Computed values

At the PBEsol level, MgHfTa2O8 (P2) shows a lowest optical phonon at the zone centre (negative if imaginary) of 100.3 cm⁻¹. According to vdW-DF-C09, SrPbH4 (P4/nmm) has a lowest optical phonon at the zone centre (negative if imaginary) of -477.3 cm⁻¹. At the PET-OMat-S (machine-learned potential) level, Ni5Cd4Ga (P4/m) shows a lowest optical phonon at the zone centre (negative if imaginary) of 52.88 cm⁻¹. According to PBEsol, ordered CdS0.5Se0.5 (P3m1) has a lowest optical phonon at the zone centre (negative if imaginary) of 28.79 cm⁻¹. According to MACE-MPA-0 (machine-learned potential), a sheet of NbSe2 (+1.5% biaxial strain in its plane) has a lowest optical phonon at the zone centre (negative if imaginary) of 108.8 cm⁻¹. According to MACE-MPA-0 (machine-learned potential), LaFeSi (P4/nmm) (-0.5% uniaxial strain parallel to [110]) has a lowest optical phonon at the zone centre (negative if imaginary) of 83.76 cm⁻¹. According to r2SCAN, half-Heusler ZrPtGe (cell parameters taken from TiPtGe) has a lowest optical phonon at the zone centre (negative if imaginary) of 214.0 cm⁻¹. According to PBEsol, InGa2AlO6 (R3) has a lowest optical phonon at the zone centre (negative if imaginary) of 149.8 cm⁻¹. According to PET-MAD-S 1.6+D3(BJ) (machine-learned potential), CaGeF4 (P4/nmm) has a lowest optical phonon at the zone centre (negative if imaginary) of -134.0 cm⁻¹. According to MACE-MPA-0 (machine-learned potential), CuAu-type LiBi (+1.6% uniaxial strain parallel to [100]) has a lowest optical phonon at the zone centre (negative if imaginary) of 160.6 cm⁻¹. According to PET-MAD-S 1.6 (machine-learned potential), Sr2Hg4CdIn (R-3m) has a lowest optical phonon at the zone centre (negative if imaginary) of 27.78 cm⁻¹. According to MACE-MPA-0 (machine-learned potential), Ta3Nb3C2S4 (P-3m1) has a lowest optical phonon at the zone centre (negative if imaginary) of 15.95 cm⁻¹.